DFT results

[HSE06 on r2SCAN+rVV10 geometries] a 5-layer stack of MoS2 in AbA BcB CaC BcB AbA stacking, sites lettered from the bottom, anions in capitals (remark: not checked against measurements): difference in mean electrostatic potential at the atomic sites (layer 2 minus layer 1, counted from the bottom) = -43.3 mV, difference in mean electrostatic potential at the atomic sites (layer 3 minus layer 2, counted from the bottom) = -50.4 mV, difference in mean electrostatic potential at the atomic sites (layer 4 minus layer 3, counted from the bottom) = 50.4 mV, difference in mean electrostatic potential at the atomic sites (layer 5 minus layer 4, counted from the bottom) = 43.3 mV
[LDA] a 3-layer stack of WSi2N4 in AbBcBbA CaAbAaC AbBcBbA stacking, sites lettered from the bottom, anions in capitals (remark: not checked against measurements): difference in mean electrostatic potential at the atomic sites (layer 2 minus layer 1, counted from the bottom) = -132.0 mV, difference in mean electrostatic potential at the atomic sites (layer 3 minus layer 2, counted from the bottom) = 132.0 mV
[r2SCAN+rVV10] few-layer MoSe₂ (4 layers) with AbA CaC AcA CaC stacking order, stacking order: bottom → top, anions: uppercase (remark: not checked against measurements): difference in mean electrostatic potential at the atomic sites (layer 2 minus layer 1, counted from the bottom) = 54.2 mV, interlayer electron transfer from layer 1 up to layer 2 = -1.56 ×10¹² cm⁻², difference in mean electrostatic potential at the atomic sites (layer 3 minus layer 2, counted from the bottom) = 0.5 mV, interlayer electron transfer from layer 2 up to layer 3 = 0.01 ×10¹² cm⁻², difference in mean electrostatic potential at the atomic sites (layer 4 minus layer 3, counted from the bottom) = -7.4 mV, interlayer electron transfer from layer 3 up to layer 4 = 0.09 ×10¹² cm⁻²
[optB86b-vdW] a 6-layer stack of InSe in AbbA BccB AbbA BccB AbbA BccB stacking, sites lettered from the bottom, anions in capitals (remark: not checked against measurements): difference in mean electrostatic potential at the atomic sites (layer 2 minus layer 1, counted from the bottom) = 10.4 mV, difference in mean electrostatic potential at the atomic sites (layer 3 minus layer 2, counted from the bottom) = 15.0 mV, difference in mean electrostatic potential at the atomic sites (layer 4 minus layer 3, counted from the bottom) = -10.9 mV, difference in mean electrostatic potential at the atomic sites (layer 5 minus layer 4, counted from the bottom) = 8.4 mV, difference in mean electrostatic potential at the atomic sites (layer 6 minus layer 5, counted from the bottom) = -30.7 mV
[HSE06 on r2SCAN+rVV10 geometries] a 4-layer stack of WS2 in AbA CaC AbA BaB stacking, sites lettered from the bottom, anions in capitals (remark: not checked against measurements): difference in mean electrostatic potential at the atomic sites (layer 2 minus layer 1, counted from the bottom) = 54.1 mV, difference in mean electrostatic potential at the atomic sites (layer 3 minus layer 2, counted from the bottom) = -49.2 mV, difference in mean electrostatic potential at the atomic sites (layer 4 minus layer 3, counted from the bottom) = -6.6 mV
[rev-vdW-DF2 with spin-orbit coupling] a 4-layer stack of H-MoTe2 in AbA BcB CaC BcB stacking, sites lettered from the bottom, anions in capitals (remark: not checked against measurements): difference in mean electrostatic potential at the atomic sites (layer 2 minus layer 1, counted from the bottom) = -49.5 mV, difference in mean electrostatic potential at the atomic sites (layer 3 minus layer 2, counted from the bottom) = -55.0 mV, difference in mean electrostatic potential at the atomic sites (layer 4 minus layer 3, counted from the bottom) = 45.0 mV
[HSE06 on r2SCAN+rVV10 geometries] 4-layer stack of BN in Ab Ca Ab Ba stacking, stacking order: bottom → top, anions: uppercase (remark: not checked against measurements): difference in mean electrostatic potential at the atomic sites (layer 2 minus layer 1, counted from the bottom) = -87.3 mV, difference in mean electrostatic potential at the atomic sites (layer 3 minus layer 2, counted from the bottom) = 112.3 mV, difference in mean electrostatic potential at the atomic sites (layer 4 minus layer 3, counted from the bottom) = -18.9 mV
[r2SCAN+rVV10] stack of α-In2Se3-type In2S3 (fourfold side up), α-In2Se3-type In2S3 (fourfold side down) and α-In2Se3-type In2S3 (fourfold side up) (bottom to top) in AcBbA BcCaB CbAaC stacking, stacking order: bottom → top, anions: uppercase (remark: not checked against measurements): difference in mean electrostatic potential at the atomic sites (layer 2 minus layer 1, counted from the bottom) = 30.3 mV, interlayer electron transfer from layer 1 up to layer 2 = -0.10 ×10¹² cm⁻², difference in mean electrostatic potential at the atomic sites (layer 3 minus layer 2, counted from the bottom) = -11.3 mV, interlayer electron transfer from layer 2 up to layer 3 = -0.33 ×10¹² cm⁻²
[optB86b-vdW] 5-layer stack of WSe2 in AbA BcB CbC BaB AcA stacking, stacking order: bottom → top, anions: uppercase (remark: not checked against measurements): difference in mean electrostatic potential at the atomic sites (layer 2 minus layer 1, counted from the bottom) = -40.3 mV, difference in mean electrostatic potential at the atomic sites (layer 3 minus layer 2, counted from the bottom) = -1.5 mV, difference in mean electrostatic potential at the atomic sites (layer 4 minus layer 3, counted from the bottom) = -50.2 mV, difference in mean electrostatic potential at the atomic sites (layer 5 minus layer 4, counted from the bottom) = -58.5 mV
[optB86b-vdW] a 5-layer stack of GaS in AbbA CaaC AbbA CaaC AbbA stacking, sites lettered from the bottom, anions in capitals (remark: not checked against measurements): difference in mean electrostatic potential at the atomic sites (layer 2 minus layer 1, counted from the bottom) = 21.6 mV, difference in mean electrostatic potential at the atomic sites (layer 3 minus layer 2, counted from the bottom) = -15.2 mV, difference in mean electrostatic potential at the atomic sites (layer 4 minus layer 3, counted from the bottom) = 15.2 mV, difference in mean electrostatic potential at the atomic sites (layer 5 minus layer 4, counted from the bottom) = -21.6 mV